[LAK ΔSCF on r²SCAN geometries] amorphous indium gallium zinc oxide with an atomic ratio of In:Ga:Zn = 2:1:1, Ga atom (neighbours O at 1.82, 1.88, 1.91 and 1.94 Å; nearest metal Zn at 2.89 Å; 2.55 Å from the defect) at interstitial H (charge +1; as a hydroxyl; nearest metals In at 2.5 Å, In at 2.5 Å, Ga at 2.5 Å, Ga at 2.5 Å and In at 2.9 Å) (remark: not checked against measurements; a learned potential made the glass; without the cell's charged background, about 0.2 eV higher per unit of positive charge): EB(Ga 2p) − ⟨EB(Ga 2p, defect-free film)⟩ = 0.84 eV
[r²SCAN ΔSCF] amorphous indium gallium zinc oxide with an atomic ratio of In:Ga:Zn = 1:4:1, Ga atom (neighbours O at 1.81, 1.81, 1.83 and 1.85 Å; nearest metal Ga at 2.83 Å), defect-free quenched configuration #8 (remark: not checked against measurements; a learned potential made the glass): EB(Ga 2p) − ⟨EB(Ga 2p, defect-free film)⟩ = 0.08 eV
[HSE06 ΔSCF on r²SCAN geometries] MgO, aluminum substitutional on magnesium paired with a gallium substitutional on magnesium, charge 0, atom: Ga with 6 O at 2.28 to 2.34 Å and 5 Mg at 2.93 to 2.95 Å, part of the defect (remark: such values missed their lab check, which had only other elements): Ga 2p binding energy minus that of gallium substituting for magnesium in charge state +1 = -2.39 eV
[LAK ΔSCF on r²SCAN geometries] a-Ga-Zn-O (cation ratio Ga:Zn = 2:1), Ga atom (neighbours O at 1.83, 1.83 and 1.94 Å; H at 1.60 Å; nearest metal Zn at 2.80 Å; 1.6 Å from the defect) at an O vacancy holding one H (charge +1; as H on metal; the missing O was bonded to 2 Ga and 2 Zn; nearest metals Ga at 2.2 Å, Zn at 2.4 Å, Ga at 2.4 Å, Zn at 2.6 Å and Ga at 3.5 Å) (remark: not checked against measurements; a learned potential made the glass; without the cell's charged background, about 0.2 eV higher per unit of positive charge): EB(Ga 2p) − ⟨EB(Ga 2p, defect-free film)⟩ = 0.00 eV
[HSE06 ΔSCF on r²SCAN geometries] amorphous indium gallium zinc oxide with an atomic ratio of In:Ga:Zn = 1:2:1, Ga atom (with a share of the trapped electrons; neighbours O at 1.89, 1.92 and 2.00 Å; nearest metal In at 2.75 Å; 1.61 Å from the defect) at an O vacancy with one H 2.3 Å away (charge -1; as H on metal; the missing O was bonded to 1 In, 2 Ga and 1 Zn; the metals nearest to the vacant site are Ga at 1.6 Å, In at 1.7 Å, Ga at 2.5 Å, Zn at 2.6 Å and In at 3.7 Å) (remark: not checked against measurements; a learned potential made the glass; metals trap two of the electrons, and in HSE06 such forms are almost never as stable as charge +1; without the cell's charged background, about 0.2 eV higher per unit of positive charge): EB(Ga 2p) − ⟨EB(Ga 2p, defect-free film)⟩ = -0.93 eV
[r²SCAN ΔSCF] Ga2O3 with an amorphous structure, metal atom (of those within 4 Å) whose 1s level changes most at an O vacancy (charge +2) (remark: not checked against measurements; a learned potential made the glass; without the cell's charged background, about 0.2 eV higher per unit of positive charge; some sites aren't minima in HSE06; some sites include a lasting rearrangement of the glass): Ga 2p core-level shift (CLS) averaged over 39 Ga sites and referenced to the mean Ga binding energy in the defect-free film = 0.45 eV, lowest Ga 2p chemical shift from the mean gallium binding energy in the defect-free film (39 sites where the atom is gallium) = -0.83 eV, Ga 2p core-level shift (CLS) from the mean Ga 2p BE of the defect-free film, maximum across the 39 sites that are Ga = 1.25 eV, site-averaged Ga 2p CLS in 4-fold oxygen coordination (24 sites, site BE minus mean Ga BE in the defect-free film) = 0.56 eV, site-averaged Ga 2p CLS in 5-fold oxygen coordination (14 sites, site BE minus mean Ga BE in the defect-free film) = 0.35 eV
[HSE06 ΔSCF on r²SCAN geometries] a-In-Ga-O (cation ratio In:Ga = 1:1), Ga atom (with a share of the trapped electrons; neighbours O at 1.87, 1.95 and 1.96 Å; nearest metal In at 3.06 Å; 1.57 Å from the defect) at an O vacancy (charge 0; the missing O was bonded to 3 In and 1 Ga; nearest metals Ga at 1.6 Å, In at 2.1 Å, In at 2.3 Å, In at 2.6 Å and In at 3.2 Å) (remark: not checked against measurements; a learned potential made the glass): EB(Ga 2p) − ⟨EB(Ga 2p, defect-free film)⟩ = -0.85 eV
[r²SCAN ΔSCF] a-Ga-Zn-O (cation ratio Ga:Zn = 1:2), metal atom (of those within 4 Å) whose 1s level changes most at interstitial H (charge +1) (remark: not checked against measurements; a learned potential made the glass; without the cell's charged background, about 0.2 eV higher per unit of positive charge; most sites include a lasting rearrangement of the glass): Ga 2p core-level shift (CLS) averaged over 10 Ga sites and referenced to the mean Ga binding energy in the defect-free film = 0.19 eV, lowest Ga 2p chemical shift from the mean gallium binding energy in the defect-free film (10 sites where the atom is gallium) = -0.13 eV, Ga 2p core-level shift (CLS) from the mean Ga 2p BE of the defect-free film, maximum across the 10 sites that are Ga = 0.50 eV
[LAK ΔSCF on r²SCAN geometries] a-In-Ga-O (cation ratio In:Ga = 1:5), Ga atom (neighbours O at 1.78, 1.85 and 1.95 Å; H at 1.53 Å; nearest metal Ga at 3.17 Å; 1.53 Å from the defect) at an O vacancy holding two H (charge 0; as two H on metals; the missing O was bonded to 1 In and 2 Ga; nearest metals Ga at 1.6 Å, Ga at 2.1 Å, In at 2.4 Å, Ga at 3.2 Å and Ga at 3.6 Å) (remark: not checked against measurements; a learned potential made the glass): EB(Ga 2p) − ⟨EB(Ga 2p, defect-free film)⟩ = -0.85 eV
[r²SCAN ΔSCF on HSE06 geometries] fully strained Al0.25Ga0.75N epilayer on GaN(0001), Ga atom (bonded to 3 N at 1.95 to 2.00 Å; 1.9 Å from the defect's centre; 6.3 Å into the GaN from the interface at the Ga face (0001) of GaN) at an N vacancy (charge 0; spin moment 1 μB; 6.2 Å into the GaN from the interface at the N face (000-1) of GaN) in a stack (remark: atoms' shifts narrowly missed their lab check; one small model of the interface; the alloy is an ordered stand-in; the mean of any spin-split line; includes a move of the unpaired electrons, which photoemission may not show): Ga 2p core-level shift relative to the same atom in the defect-free structure = -0.26 eV
[LAK ΔSCF on r²SCAN geometries] a-Ga-Zn-O (cation ratio Ga:Zn = 1:5), Ga atom (neighbours O at 1.84, 1.86, 1.88 and 1.88 Å; nearest metal Zn at 2.95 Å), defect-free quenched configuration #4 (remark: not checked against measurements; a learned potential made the glass): EB(Ga 2p) − ⟨EB(Ga 2p, defect-free film)⟩ = 0.18 eV
[r²SCAN ΔSCF] amorphous InGaZnO4 of low density (4.75 g/cm³), Ga atom (neighbours O at 1.82, 1.87, 2.04 and 2.12 Å; H at 1.69 Å; nearest metal Zn at 2.72 Å; 1.67 Å from the defect) at an O vacancy holding one H (charge +1; as H on metal; the missing O was bonded to 2 In and 1 Ga; nearest metals Ga at 1.7 Å, In at 2.2 Å, In at 2.3 Å, Ga at 3.0 Å and Zn at 3.1 Å) (remark: not checked against measurements; a learned potential made the glass; without the cell's charged background, about 0.2 eV higher per unit of positive charge): EB(Ga 2p) − ⟨EB(Ga 2p, defect-free film)⟩ = -0.10 eV
[HSE06 ΔSCF] Al2O3 on (0001) Al0.25Ga0.75N, Ga atom (bonded to 3 N at 1.99 to 2.12 Å and 1 Al at 2.76 Å; 1.8 Å from the defect's centre; 3.3 Å into the Al0.25Ga0.75N from the interface at the Ga face (0001) of Al0.25Ga0.75N) at an N vacancy (charge -1; 4.0 Å into the Al0.25Ga0.75N from the interface at the Ga face (0001) of Al0.25Ga0.75N) in a stack (remark: atoms' shifts narrowly missed their lab check; one small model of the interface; the glass has partly ordered): Ga 2p core-level shift relative to the same atom in the defect-free structure = -1.14 eV
[PBEsol ΔSCF on HSE06 geometries] SiO2/GaN (polar faces), Ga atom (bonded to 2 O at 1.83 to 2.06 Å and 2 N at 1.90 Å; 2.0 Å from the defect's centre; 0.8 Å into the GaN from the interface at the Ga face (0001) of GaN) at an N vacancy (charge +3; 1.3 Å into the GaN from the interface at the Ga face (0001) of GaN) in a stack (remark: atoms' shifts narrowly missed their lab check; one small model of the interface; includes a wider rearrangement of the stack; atoms move off their sites; not converged with the cell's size): Ga 2p core-level shift relative to the same atom in the defect-free structure = 1.95 eV, Ga 2p initial-state shift referenced to the same atom without the defect = 1.94 eV
[r²SCAN ΔSCF] amorphous In-Ga-Zn oxide (In:Ga:Zn = 2:3:1), Ga atom (with a share of the trapped electrons; neighbours O at 1.85, 1.87 and 2.06 Å; nearest metal Ga at 2.47 Å; 1.79 Å from the defect) at an O vacancy holding one H (charge -1; as H on metal; the missing O was bonded to 1 In, 2 Ga and 1 Zn; nearest metals Ga at 1.6 Å, Ga at 1.8 Å, Zn at 2.5 Å, In at 2.8 Å and Ga at 3.3 Å) (remark: not checked against measurements; a learned potential made the glass; metals trap two of the electrons, and in HSE06 such forms are almost never as stable as charge +1; without the cell's charged background, about 0.2 eV higher per unit of positive charge): EB(Ga 2p) − ⟨EB(Ga 2p, defect-free film)⟩ = -0.40 eV
[PBEsol ΔSCF on r²SCAN geometries] α-Al2O3 (R-3c, No. 167), gallium substitutional on aluminum paired with an yttrium substitutional on aluminum, charge 0, atom: Ga with 6 O at 1.92 to 2.04 Å, part of the defect (remark: such values missed their lab check, which had only other elements): Ga 2p binding energy minus that of gallium substituting for aluminum in charge state 0 = -0.16 eV